Compound & Symmetry & Functional & Result \\
\hline
Rb$_2$AgCdCl$_5$ & Cmc2$_1$ & r²SCAN+rVV10 & a-axis hole effective mass 2.6 m_0; m*$_h$,∥c 2.8 m_0 \\
CaFeNiP2 & I-4m2 & r2SCAN meta-GGA & average Bader volume of Ca 12.4 Å³; average Bader volume of Fe 11.6 Å³; average Bader volume of Ni 12.2 Å³; average Bader volume of P 18.9 Å³ \\
BaAgAu$_4$Sn$_2$ & R$\bar{3}$m & r2SCAN meta-GGA & V$_{zz}$(Ba) -1.23 ×10²¹ V/m²; EFG asymmetry (Ba) 0.00; modulus of the barium nuclear quadrupole coupling e²Qq/h 7.02 MHz; highest Ba NQR frequency 3.51 MHz; V$_{zz}$(Ag) 4.41 ×10²¹ V/m²; EFG asymmetry (Ag) 0.00 \\
La2Zn7Ga & P-4m2 & r2SCAN meta-GGA & ΔE$_f$ -0.42 eV per atom \\
Sc$_3$Zr$_2$In & Pmc2$_1$ & r2SCAN meta-GGA & elastic stiffness constant C$_{11}$ 140 GPa; elastic stiffness constant C$_{12}$ 42.7 GPa; elastic stiffness constant C$_{13}$ 52.4 GPa; elastic stiffness constant C$_{22}$ 134 GPa; elastic stiffness constant C$_{23}$ 45.3 GPa; elastic stiffness constant C$_{33}$ 116 GPa \\
Gd2GeWO8 & I-4 & r2SCAN meta-GGA & average Bader volume of Gd 13.7 Å³; average Bader volume of Ge 7.3 Å³; average Bader volume of W 9.7 Å³; average Bader volume of O 13.0 Å³ \\
W$_2$FeNi$_6$ & C2/m & r2SCAN meta-GGA & W–Ni nearest-neighbor distance 2.49 Å; W–Fe nearest-neighbor distance 2.50 Å; NN Ni–Ni separation 2.52 Å \\
PrMgSn & I4/mmm & r2SCAN meta-GGA & ⟨ε$_2$^inter⟩ (800–2500 nm) 21 \\